First-principles data

At the r2SCAN ΔSCF on r2SCAN+rVV10 geometries level, a surface Cu atom (bonded to 9 Cu, and to N of the adsorbate; 0.3 Å above the adsorbate-free surface's top heavy atom; one of 3 alike) beside intact adsorbed Mo(NtBu)2(NMe2)2 on uncovered (111) face of copper (coverage 0.67 × 10¹⁴ cm⁻²) (remark: its lab check passed, but had no case like this) shows a BE(Cu 2p3/2) relative to the Fermi edge with single-line experimental calibration of 932.68 eV, a Cu 2p3/2 CLS relative to the substrate component of -0.12 eV, a Cu 2p3/2 core-level shift excluding final-state screening, relative to the same line of the substrate of 0.04 eV and a core-hole screening contribution to the Cu 2p3/2 BE shift relative to the substrate signal of -0.16 eV.